Simulation summary

* N2OSi2 (space group Cmc21, no. 36), +1% [001] uniaxial strain, lateral dimensions fixed: HSE06@PBE calculated band gap 6.31 eV
* willemite-II N4Si3, under biaxial strain of -1.5% in the (110) plane: HSE06@PBE calculated band gap 5.45 eV [observed: unstrained N4Si3 (amorphous): band gap 5.0 eV (stoichiometric)]